Relaxed structures from a DFT study of Hf on Si's site near the interface of monoclinic HfO2(001) on amorphous SiO2

They can include metastable forms and reference structures, such as a clean host or a free molecule. Learned potentials proposed many of the starting structures, and made any amorphous part.

A periodic cell (Hf101O356Si77, charge -1, net moment 1 μB), relaxed in HSE06:
534
Lattice="11.5873 11.5557 0 -11.3424 11.5557 0 0 0 26.6217" pbc="T T T"
O 2.763 8.488 0.142
O 7.967 8.857 0.119
O -8.06 11.328 0.058
O 3.418 11.26 0.065
O -0.846 13.415 0.114
O 0.677 15.637 0.07
O 2.984 20.18 0.13
O -0.973 1.876 0.178
O -1.57 5.142 0.231
O -3.563 9.061 0.159
O 1.257 18.298 0.212
O 0.711 4.046 0.302
O -3.606 6.486 0.302
O -5.201 15.717 0.318
O 6.223 15.663 0.333
O 0.535 9.242 0.518
O 2.9 13.799 0.532
O -1.688 16.864 0.536
O 0.709 20.881 0.519
Hf -5.796 11.337 0.645
O 7.583 11.822 0.643
O -3.928 11.856 0.618
O -8.519 13.837 0.58
O 5.538 7.023 0.707
Hf 5.707 11.41 0.676
Hf 3.66 6.759 0.973
O -6.177 6.926 1.046
Hf -1.53 9.037 0.985
Hf -1.328 20.601 0.991
Hf 3.517 18.294 1.069
Hf 0.904 13.775 1.232
Hf -3.596 16.055 1.249
Hf 0.799 2.256 1.286
Hf -3.795 4.571 1.27
Hf -2.244 12.353 1.392
Hf 9.247 12.397 1.438
Hf -6.617 14.717 1.401
Hf 4.819 14.718 1.413
Hf 2.381 10.056 1.54
Hf -4.596 7.843 1.602
Hf -9.056 10.111 1.561
Hf 0.233 17.135 1.6
Hf 0.103 5.535 1.653
Hf 6.86 8.015 1.692
O 3.669 4.906 1.814
O -5.629 9.658 1.819
O 1.298 11.839 1.77
O -10.155 11.852 1.799
O -3.023 14.259 1.811
O 8.417 14.28 1.837
O 3.639 16.362 1.77
O 5.858 9.732 1.892
O -0.941 7.29 1.96
O -0.712 18.916 2.021
O -1.362 10.697 2.403
O 10.121 10.708 2.429
O -5.861 13.016 2.379
O 5.568 12.971 2.373
O -3.58 17.735 2.472
O -8.205 8.373 2.609
O 3.317 8.351 2.569
O 1.009 15.325 2.56
O 0.922 3.746 2.709
O -3.721 6.072 2.713
O -2.874 8.651 2.736
O 8.625 8.681 2.737
O -0.518 13.29 2.745
O -0.653 1.742 2.785
O 1.7 6.29 2.756
O 3.825 10.937 2.784
O -7.577 10.975 2.751
O -5.014 15.589 2.837
O 6.357 15.571 2.84
O 1.834 17.839 2.794
O -1.15 5.096 3.265
O 1.235 9.711 3.253
O -3.196 12.124 3.281
O 8.257 12.13 3.307
O -7.78 14.413 3.272
O 3.651 14.38 3.273
O -1.009 16.679 3.251
O 1.364 21.293 3.286
O -5.496 7.6 3.549
O 5.88 7.571 3.474
Hf 0.331 11.543 3.647
Hf 2.63 4.616 3.709
Hf -2.004 6.957 3.735
Hf -6.579 9.316 3.696
Hf 4.837 9.347 3.742
Hf -11.121 11.552 3.665
Hf -4.199 13.845 3.685
Hf 7.273 13.876 3.686
Hf 2.738 16.148 3.705
Hf -1.84 18.532 3.722
Hf -7.359 12.591 4.036
Hf 4.094 12.58 4.037
Hf 1.776 7.92 4.125
Hf -2.803 10.294 4.085
Hf 8.672 10.32 4.108
Hf 1.904 19.497 4.146
Hf -0.596 3.335 4.215
Hf -5.153 5.691 4.236
Hf -0.489 14.896 4.163
Hf -5.016 17.245 4.182
O -4.806 10.079 4.437
O 2.049 12.323 4.417
O -9.396 12.35 4.423
O -2.614 3.04 4.546
O 4.336 5.394 4.502
O -0.232 7.559 4.546
O 6.66 10.027 4.464
O -2.489 14.597 4.515
O 4.42 16.967 4.477
O -0.109 19.116 4.578
O -0.917 10.546 5.043
O -5.471 12.877 5.047
O 5.985 12.873 5.043
O 10.547 10.555 5.069
O 1.422 15.176 5.115
O -3.121 17.49 5.13
O 1.33 3.639 5.186
O -3.231 5.934 5.231
O -7.812 8.239 5.17
O 3.649 8.248 5.162
O -7.08 10.708 5.332
O 4.382 10.716 5.349
O -0.196 13.017 5.339
O -0.298 1.464 5.368
O 2.067 6.079 5.397
O -2.51 8.388 5.38
O -4.736 15.34 5.398
O 6.726 15.335 5.404
O 2.166 17.626 5.415
O -2.383 19.941 5.383
O 1.37 8.969 5.908
O -3.179 11.293 5.927
O 8.285 11.301 5.941
O -7.73 13.576 5.93
O 3.716 13.573 5.92
O 1.493 20.531 5.93
O -0.962 4.374 6.002
O -0.845 15.935 5.966
O -5.519 6.578 6.105
O 5.964 6.604 6.058
Hf 1.612 1.738 6.302
Hf -0.606 8.616 6.327
Hf -5.181 10.964 6.283
Hf 6.288 10.966 6.293
Hf 1.714 13.286 6.282
Hf -2.858 15.611 6.35
Hf -0.483 20.18 6.346
Hf -2.984 4.06 6.373
Hf 3.938 6.357 6.372
Hf 4.038 17.917 6.377
Hf -8.34 9.655 6.737
Hf 3.11 9.651 6.742
Hf -1.439 11.967 6.707
Hf 10.034 11.974 6.729
Hf -6.016 14.305 6.722
Hf 5.436 14.299 6.717
Hf 0.787 5.058 6.808
Hf -3.757 7.344 6.817
Hf 0.893 16.616 6.79
Hf -3.634 18.907 6.797
O 2.136 11.436 7.043
O 4.367 4.531 7.146
O -4.758 9.121 7.094
O 6.722 9.126 7.108
O -9.321 11.437 7.051
O -2.369 13.789 7.136
O 4.466 16.074 7.131
O -0.15 6.853 7.234
O 9.102 13.787 7.157
O -0.027 18.41 7.243
O -0.584 10.271 7.642
O -5.127 12.603 7.664
O 6.335 12.603 7.668
O 1.77 14.907 7.719
O -0.459 21.831 7.661
O 1.664 3.346 7.755
O -2.886 5.646 7.829
O -7.463 7.958 7.777
O 4.007 7.959 7.77
O -2.766 17.21 7.781
O -6.678 10.523 7.93
O 4.788 10.519 7.931
O 0.23 12.841 7.949
O 0.114 1.284 7.968
O 2.455 5.918 8.035
O -2.107 8.19 8.034
O -4.313 15.179 8.001
O 7.143 15.178 8.005
O 2.571 17.473 8.042
O -1.983 19.748 8.039
O 2.008 9.295 8.501
O -2.504 11.639 8.523
O 8.955 11.635 8.534
O 4.406 13.985 8.545
O 2.14 20.854 8.512
O -0.292 4.71 8.643
O -7.044 13.992 8.556
O -0.187 16.261 8.628
O -4.787 7.043 8.707
O 6.674 7.037 8.687
Hf -5.795 8.808 8.936
Hf 5.676 8.809 8.937
Hf -10.363 11.107 8.88
Hf 1.092 11.108 8.869
Hf -3.424 13.424 8.902
Hf 8.039 13.426 8.908
Hf 3.33 4.204 8.975
Hf 3.447 15.758 8.968
Hf -1.227 6.511 9.07
Hf -1.104 18.068 9.069
Hf -6.631 12.151 9.287
Hf 4.832 12.15 9.285
Hf 0.171 2.888 9.389
Hf 2.499 7.555 9.449
Hf -2.081 9.828 9.354
Hf 9.388 9.829 9.364
Hf 0.285 14.445 9.372
Hf -4.236 16.762 9.438
Hf -4.357 5.206 9.452
Hf 2.618 19.11 9.451
O 7.399 9.54 9.73
O -4.071 9.552 9.718
O -8.627 11.817 9.674
O 2.834 11.807 9.665
O -1.821 2.438 9.882
O 0.538 7.109 9.921
O -1.701 13.993 9.877
O -6.24 16.454 9.861
O 5.217 16.45 9.857
O 0.655 18.659 9.927
O -0.203 10.131 10.202
O -0.077 21.688 10.214
O 2.035 3.177 10.329
O -4.747 12.398 10.258
O 6.714 12.397 10.262
O 2.144 14.732 10.305
O -2.496 5.393 10.437
O -7.038 7.737 10.393
O 4.432 7.738 10.392
O -2.376 16.943 10.416
O -6.322 10.228 10.513
O 5.146 10.229 10.512
O 0.591 12.545 10.543
O -3.998 14.848 10.537
O 7.467 14.847 10.539
O 0.476 0.991 10.561
O 2.838 5.603 10.63
O 2.955 17.152 10.637
O -1.766 7.925 10.718
O -1.642 19.476 10.728
O 2.121 8.843 11.099
O -2.49 10.946 11.139
O 8.977 10.951 11.145
O -7.014 13.166 11.079
O 4.444 13.177 11.067
O 2.238 20.39 11.111
O -0.202 3.862 11.266
O -0.086 15.422 11.259
O -4.753 6.109 11.519
Hf -9.011 12.764 11.535
Hf 2.447 12.763 11.518
O -4.625 17.674 11.512
Hf -2.239 3.622 11.594
Hf 4.715 5.93 11.62
Hf -4.398 10.454 11.599
Hf 7.071 10.457 11.602
Hf -2.119 15.181 11.593
Hf 4.831 17.477 11.621
Hf 0.126 8.259 11.697
Hf 0.243 19.81 11.709
Hf -0.707 11.533 11.827
Hf 10.761 11.533 11.837
Hf -5.205 13.754 11.794
Hf 6.255 13.753 11.796
Hf -7.607 9.463 11.898
Hf 3.859 9.47 11.896
Hf 1.572 4.587 12.026
Hf 1.677 16.145 12.029
O 3.033 11.144 12.348
Hf -3.046 7.02 12.361
O -3.944 8.745 12.353
O 7.534 8.754 12.367
O -8.439 11.135 12.351
Hf -2.927 18.579 12.366
O -6.327 15.412 12.481
O 5.132 15.409 12.492
O 1.471 6.887 12.57
O 1.586 18.428 12.575
O -0.44 9.841 12.709
O -0.32 21.393 12.717
O -1.704 13.2 12.802
O 9.76 13.203 12.811
O 2.662 14.442 12.839
O 2.552 2.889 12.863
O -4.135 12.223 12.881
O 7.329 12.228 12.887
O -7.454 7.702 12.994
O 4.013 7.716 13
O -3.725 14.623 13.047
O 7.737 14.628 13.044
O -2.105 4.933 13.096
O -0.974 7.066 13.142
O -6.005 10.505 13.089
O 5.469 10.506 13.086
O 0.819 12.209 13.144
O -1.982 16.487 13.103
O -10.654 12.205 13.164
O -0.862 18.623 13.171
O 3.294 5.398 13.261
O 3.411 16.94 13.27
Si -7.331 14.667 13.544
Si 4.115 14.655 13.536
O 0.492 4.784 13.644
Si 2.723 6.889 13.585
O -6.556 13.159 13.611
O 4.902 13.151 13.593
Si -3.093 13.255 13.648
Si 2.844 18.432 13.583
Si 8.369 13.263 13.652
O 0.602 16.336 13.658
Si -0.86 5.588 13.912
Si -0.747 17.141 13.941
Si -6.309 11.607 14.235
Si 5.16 11.608 14.23
O -3.381 6.926 14.345
O 1.608 9.822 14.265
O -3.308 18.461 14.337
O 1.732 21.373 14.266
Si -10.647 11.268 14.469
Si 0.831 11.281 14.456
O -7.406 15.113 15.048
O 2.31 7.408 15.064
O -0.671 11.023 15.058
O 3.93 11.04 15.066
O 10.781 10.992 15.069
O -7.544 11.058 15.077
O 3.993 15.044 15.053
O 2.442 18.957 15.061
O -3.146 13.231 15.271
O 8.311 13.251 15.276
O -5.207 11.8 15.388
O 6.25 11.824 15.39
O -1.022 5.415 15.509
Si 1.62 8.8 15.534
O -2.49 9.104 15.534
O -0.908 16.975 15.547
Si 1.747 20.345 15.528
O 8.977 9.049 15.553
O -9.841 11.95 15.721
O 1.644 11.964 15.703
Si -3.168 19.19 15.744
Si -3.231 7.66 15.751
O 0.203 20.174 15.937
O 0.075 8.649 15.956
Si -1.109 9.771 15.999
Si -0.987 21.285 16.004
Si -4.452 12.933 16.237
Si 7 12.962 16.237
Si -8.572 11.119 16.301
Si 2.906 11.127 16.291
O -4.688 7.875 16.39
O 6.716 7.912 16.358
O 6.108 14.317 16.441
O -5.34 14.287 16.453
Si -6.727 15.141 16.497
Si 4.706 15.15 16.482
O -9.014 9.592 16.678
O 2.457 9.603 16.677
O 4.843 16.736 16.734
O 4.788 5.151 16.831
Si -1.193 5.855 17.042
O -2.429 6.887 16.961
O -2.449 18.356 16.962
Si -1.161 17.397 17.084
O -1.248 10.318 17.495
O 10.23 10.263 17.506
O 3.546 11.891 17.546
O -7.829 14.511 17.48
O 3.64 14.542 17.52
O 0.157 6.571 17.576
O -6.928 7.738 17.553
O -7.942 11.867 17.57
O 4.565 7.711 17.672
Si -5.411 8.308 17.747
O -4.133 12.316 17.694
O 7.319 12.349 17.697
O 0.104 18.219 17.662
Si 6.071 8.333 17.76
Si 4.21 17.757 17.83
O -5.161 9.888 17.896
O 6.298 9.919 17.875
O 2.615 17.655 17.936
Si 4.204 6.152 17.968
O -1.422 4.636 18.122
O 2.626 5.98 18.159
O -1.341 16.192 18.195
Si -8.276 13.246 18.358
Si 3.197 13.25 18.362
O 1.495 1.714 18.685
Si -4.437 11.076 18.721
Si 7.029 11.094 18.711
O 1.622 13.244 18.679
Si 1.259 17.962 18.747
Si 1.194 6.356 18.787
O -4.894 7.625 19.132
O 6.696 7.697 19.127
Si -1.407 10.575 19.065
Si 10.063 10.568 19.066
O 4.861 17.269 19.218
O 4.987 5.7 19.304
O -3.001 10.678 19.374
O 8.467 10.691 19.357
O -0.604 11.918 19.437
O 10.868 11.917 19.412
Si -0.782 4.352 19.612
O 0.619 5.162 19.709
O 1.327 7.695 19.658
O -7.369 13.302 19.672
O 4.093 13.285 19.685
Si -0.621 15.914 19.656
O 0.794 16.707 19.654
O 1.448 19.258 19.673
Si 0.377 1.46 19.831
Si 0.51 13.007 19.835
O -0.713 9.374 19.901
O -5.506 11.416 19.878
O 5.961 11.406 19.877
O -0.593 20.941 19.938
O -0.469 2.818 19.964
Si -5.467 6.369 19.973
Si 6.198 6.464 20.042
O -0.316 14.373 19.973
O -4.294 5.272 20.099
O -3.909 17.031 20.294
O 1.821 10.115 20.45
Si 0.723 8.914 20.499
O -9.64 10.123 20.463
Si 0.85 20.477 20.522
Si -6.522 12.377 20.679
Si 4.943 12.356 20.684
O -1.792 4.857 20.762
O -1.516 16.407 20.911
O 1.312 12.547 21.184
O -10.169 12.554 21.184
Si -3.275 5.031 21.334
O -6.065 6.785 21.424
O 5.589 6.895 21.486
O 3.806 11.545 21.542
O -7.663 11.575 21.541
O -5.525 13.337 21.492
O 5.942 13.3 21.51
Si -2.98 16.584 21.539
Si -9.263 11.248 21.584
Si 2.204 11.232 21.574
O -6.108 15.83 21.981
O 5.267 15.751 22.041
O 0.526 8.498 22.053
O -3.595 15.183 22.138
O 7.807 15.228 22.109
O 0.665 20.06 22.077
O -3.349 6.393 22.229
Si -5.107 14.612 22.369
Si 6.335 14.584 22.385
Si 5.119 5.784 22.569
Si 5.158 17.278 22.588
O -2.975 17.769 22.668
O -9.728 10.624 23.023
O 1.727 10.612 23.011
O 3.662 6.036 23.131
O 3.704 17.459 23.203
Si 0.737 9.357 23.406
Si 0.882 20.918 23.431
Si -3.943 6.652 23.732
O -5.361 5.892 23.785
O -5.245 17.401 23.849
O -0.683 9.863 23.949
O 6.178 14.02 23.904
O -5.306 14.069 23.887
Si -3.864 18.187 23.975
O -0.538 21.419 23.984
O 1.684 4.941 24.138
O 7.196 8.192 24.242
O -4.201 8.148 24.294
O -1.217 12.293 24.334
O 10.273 12.304 24.388
O -0.089 14.558 24.429
O 1.865 16.224 24.374
O -0.513 3.149 24.494
Si 3.205 5.253 24.488
O 8.315 10.449 24.521
O -3.181 10.468 24.474
O -2.85 5.863 24.611
O 1.32 8.426 24.585
O -7.838 13.012 24.589
O 3.642 12.983 24.596
Si 3.364 16.742 24.622
O 1.47 19.983 24.608
Si -1.658 10.802 24.809
Si 9.839 10.818 24.841
O -7.261 15.473 24.811
O -0.583 17.075 24.78
Si -6.568 14.023 24.882
Si 4.927 13.975 24.909
O 4.284 15.441 24.941
Si 0.489 15.92 25.084
Si -0.427 1.763 25.244
Hf 0.105 4.862 25.217
Si -0.249 13.187 25.217
Si 7.318 9.431 25.298
Si -4.165 9.456 25.284
O -3.139 17.594 25.294
O -5.542 10.213 25.626
O 1.11 1.249 25.682
O 5.97 10.189 25.713
O 1.242 12.624 25.676
O 3.395 6.147 25.782
O 3.559 17.741 25.809
Si -1.614 17.786 25.792
Si -2.239 6.417 26.007
O -1.488 7.833 25.966
Si 2.879 12.614 25.982
Si -8.598 12.694 25.99
O -1.179 19.297 26.023
Si 1.271 8.139 26.171
Si 1.493 19.781 26.205
O -6.152 13.414 26.348
O -1.485 10.81 26.426
O 5.318 13.346 26.371
O 9.982 10.789 26.458
O 0.88 6.609 26.566
